Crystal  Space group  System  Functional  Average nearest-neighbor distance [Å]  Separation of the film's two opposite outermost atomic planes [Å]  Minimum nearest-neighbour distance [Å]
Al5Cd(001) surface  P2/m  14.4 Å film  DFT-PBE  2.868  12.23  2.795